Calculated properties

compound & symmetry & theory & result & experiment \\
\hline
NaCdIn$_2$ & R$\bar{3}$m & r²SCAN+rVV10 & mass density 6.35 g/cm³; E$_{hull}$ (compound itself excluded from the hull) 63 meV per atom; cohesive energy 2.04 eV per atom; DOS at the Fermi level 0.36 per eV per atom & - \\
Li15Cu8Sb6 & R-3m & r²SCAN & mass density 5.06 g/cm³; cohesive energy 2.81 eV per atom; DOS at the Fermi level 0.11 per eV per atom & - \\
PbP & R3m & r²SCAN & mass density 6.85 g/cm³; E$_{hull}$ (compound itself excluded from the hull) 336 meV per atom; cohesive energy 2.81 eV per atom; DOS at the Fermi level 0.18 per eV per atom & - \\
PdSi$_3$P$_4$ & I$\bar{4}$2m & r²SCAN+rVV10 & mass density 3.60 g/cm³; E$_{hull}$ (compound itself excluded from the hull) 34 meV per atom; cohesive energy 4.38 eV per atom & - \\
Li$_2$Ge$_4$Te$_5$ & P$\bar{3}$m1 & r²SCAN+rVV10 & mass density 5.63 g/cm³; cohesive energy 3.20 eV per atom & - \\
BaSrZnWO6 & F-43m & r²SCAN+rVV10 & mass density 7.37 g/cm³; E$_{hull}$ (compound itself excluded from the hull) 13 meV per atom; cohesive energy 5.89 eV per atom & - \\
Lu3Al2 & P4/mbm & r²SCAN+rVV10 & mass density 8.10 g/cm³; E$_{hull}$ (compound itself excluded from the hull) 37 meV per atom; cohesive energy 4.59 eV per atom; DOS at the Fermi level 0.65 per eV per atom & - \\
CuAu2NbS4 & P-42m & r²SCAN & mass density 5.88 g/cm³; cohesive energy 4.14 eV per atom & - \\
LaIrSi$_2$ & Cmcm & r²SCAN & mass density 8.26 g/cm³; E$_{hull}$ (compound itself excluded from the hull) -5 meV per atom; cohesive energy 6.11 eV per atom; DOS at the Fermi level 0.46 per eV per atom & - \\
TlPb2Ta3O10 & Cmcm & r²SCAN & mass density 9.95 g/cm³; E$_{hull}$ (compound itself excluded from the hull) 55 meV per atom; cohesive energy 6.21 eV per atom & - \\
InBH$_4$ & F$\bar{4}$3m & r²SCAN & mass density 2.80 g/cm³; E$_{hull}$ (compound itself excluded from the hull) 89 meV per atom; cohesive energy 2.97 eV per atom & - \\
CaCu$_2$Cd$_3$ & P6/mmm & r²SCAN & mass density 6.89 g/cm³; E$_{hull}$ (compound itself excluded from the hull) 91 meV per atom; cohesive energy 2.30 eV per atom; DOS at the Fermi level 0.41 per eV per atom & - \\
Ti3SnC2 & R3m & r²SCAN & mass density 5.97 g/cm³; E$_{hull}$ (compound itself excluded from the hull) 18 meV per atom; cohesive energy 6.30 eV per atom; DOS at the Fermi level 0.27 per eV per atom & Ti3SnC2 (P63/mmc): density = 5.95 g/cm³ (theoretical density from lattice parameters) \\
NaPa3O8 & Pm & r²SCAN+rVV10 & mass density 9.47 g/cm³; cohesive energy 7.32 eV per atom & - \\
CaN & C2/m & r²SCAN+rVV10 & mass density 2.59 g/cm³; E$_{hull}$ (compound itself excluded from the hull) -20 meV per atom; cohesive energy 4.41 eV per atom & - \\
VH & I-4m2 & r²SCAN & mass density 5.23 g/cm³; E$_{hull}$ (compound itself excluded from the hull) 13 meV per atom; cohesive energy 3.77 eV per atom; DOS at the Fermi level 0.13 per eV per atom & VH (phase not stated): density = 5.4 g/cm³ \\
Li3F2 & P-3m1 & r²SCAN+rVV10 & mass density 1.93 g/cm³; cohesive energy 3.81 eV per atom; DOS at the Fermi level 0.073 per eV per atom & - \\
AgNO$_3$ (silver nitrate) & R3c & r²SCAN+rVV10 & mass density 4.70 g/cm³; E$_{hull}$ (compound itself excluded from the hull) -63 meV per atom; cohesive energy 3.64 eV per atom & AgNO3 (Pbca): density = 4.352 g/cm³ (given as specific gravity) \\
Sb$_2$As$_2$O$_3$Cl$_6$ & P$\bar{4}$ & r²SCAN+rVV10 & mass density 3.08 g/cm³; E$_{hull}$ (compound itself excluded from the hull) 53 meV per atom; cohesive energy 3.29 eV per atom & - \\
AlTaO$_4$ (aluminum tantalate) & Cmmm & r²SCAN & mass density 7.29 g/cm³; E$_{hull}$ (compound itself excluded from the hull) 57 meV per atom; cohesive energy 6.97 eV per atom & AlTaO4 (alumotantite, Pbcn): density = 7.47 g/cm³ \\
PdCdBi & F-43m & r²SCAN & mass density 10.16 g/cm³; E$_{hull}$ (compound itself excluded from the hull) 26 meV per atom; cohesive energy 2.77 eV per atom; DOS at the Fermi level 0.34 per eV per atom & - \\
PbTeF$_6$ & Fdd2 & r²SCAN & mass density 6.14 g/cm³; E$_{hull}$ (compound itself excluded from the hull) 9 meV per atom; cohesive energy 3.68 eV per atom & PbTeF6 (phase not stated): density = 6.04 g/cm³ (powder, monoclinic, calculated from lattice parameters) \\
TiNiBe$_2$ & P4/mmm & r²SCAN & mass density 4.83 g/cm³; cohesive energy 4.50 eV per atom; DOS at the Fermi level 0.564 per eV per atom & - \\
Li$_2$FeTcO$_6$ & R3 & r²SCAN+U & mass density 4.48 g/cm³ & - \\
AlSiCN & R3m & r²SCAN & mass density 3.24 g/cm³; E$_{hull}$ (compound itself excluded from the hull) 35 meV per atom; cohesive energy 6.10 eV per atom & - \\
InTi$_2$Si$_2$N$_5$ & R$\bar{3}$m & r²SCAN+rVV10 & mass density 4.64 g/cm³; cohesive energy 5.94 eV per atom; DOS at the Fermi level 0.19 per eV per atom & - \\
CuS (copper(II) sulfide) & P4$_2$/mmc & r²SCAN+rVV10 & mass density 4.51 g/cm³; E$_{hull}$ (compound itself excluded from the hull) 95 meV per atom; cohesive energy 3.80 eV per atom; DOS at the Fermi level 0.39 per eV per atom & CuS (P63/mmc): cohesive energy = 670.2 kJ/mol (298 K); CuS (covellite, P63/mmc): density = 4.7 g/cm³ (specific gravity of mineral) \\
Ni$_2$Po$_2$Cl & R$\bar{3}$m & r²SCAN & mass density 8.66 g/cm³; E$_{hull}$ (compound itself excluded from the hull) 118 meV per atom; cohesive energy 3.24 eV per atom; DOS at the Fermi level 0.41 per eV per atom & - \\
K3BiO4 & P2/c & r²SCAN & mass density 4.69 g/cm³; E$_{hull}$ (compound itself excluded from the hull) -44 meV per atom; cohesive energy 3.46 eV per atom & - \\
LiRaBr$_3$ & R$\bar{3}$c & r²SCAN+rVV10 & mass density 5.49 g/cm³; E$_{hull}$ (compound itself excluded from the hull) 25 meV per atom; cohesive energy 3.72 eV per atom & - \\
Li$_2$Rh$_3$AgBi$_3$ & P6$_3$/mcm & r²SCAN+rVV10 & mass density 10.87 g/cm³; cohesive energy 3.72 eV per atom; DOS at the Fermi level 0.524 per eV per atom & - \\
Li2CdSe2 & R3m & r²SCAN+rVV10 & mass density 4.21 g/cm³; E$_{hull}$ (compound itself excluded from the hull) 24 meV per atom; cohesive energy 3.11 eV per atom & - \\